Calculations on CH3CH2CH(a) → CH3CH2C(a) + H(a) on the Si-terminated (111) face of TiSi2, Strukturbericht C54 with rev-vdW-DF2 (remark: this method missed its lab check) yield a forward activation barrier from the adsorbed reactant of 0.59 eV.
With rev-vdW-DF2, we obtain for the splitting of SiHOH* into OH* and SiH* on the Mo3Si(110) surface with silicon as the outermost layer (remark: this method missed its lab check) a forward activation barrier from the adsorbed reactant of 0.48 eV.
Calculations on c-[C(CH3)(O)CHCHCHCH]* → CH3C(O)CHCHCHCH* on Rh(211) with RPBE//rev-vdW-DF2 yield a forward activation barrier from the adsorbed reactant of 0.87 eV.
With rev-vdW-DF2, we obtain for the reaction CH3NHCCH* → CH3NCCH* + H* on Al/Co-terminated CoAl(110) (remark: this method missed its lab check) a forward activation barrier from the adsorbed reactant of 0.81 eV and an energy of the activated complex relative to the reactant in the gas phase of -2.50 eV.